Crystal & Symmetry & Method & Result \\
\hline
TlAu$_3$Rb$_2$ & Pmma & HSE06 + spin-orbit coupling & Seebeck coefficient α at 600 K without doping -8 uV/K \\
Ba$_6$TeSe$_2$S$_3$ & C2/m & r²SCAN + spin-orbit coupling & thermopower S (undoped, best-conducting direction, 900 K) -274 uV/K \\